Computed values

| crystal | symmetry | system | theory | specific surface energy [J m-2] |
|---|---|---|---|---|
| Zr4ON3(100) surface | Pm-3m | - | DFT (PBEsol) | 1.53 |
| Re3B4(0001) surface | P-3m1 | - | DFT (r2SCAN) | 3.36 |
| LiSc5Hf2As8O32(001) surface | I-42m | - | DFT (r2SCAN) | 1.66 |
| TiNa2GeO5(101) surface | P4/nmm | - | DFT (r2SCAN) | 0.72 |
| wurtzite AlSb | P63mc | (11-20) surface | r2SCAN+rVV10 | 0.69 |
| sodium dimolybdate(11-1) surface | C2/m | - | DFT (r2SCAN) | 0.36 |
| IrRhP(001) surface | P4/nmm | - | DFT (r2SCAN) | 2.00 |
| CuPSe2(100) surface | C2/c | - | r2SCAN+rVV10 | 0.16 |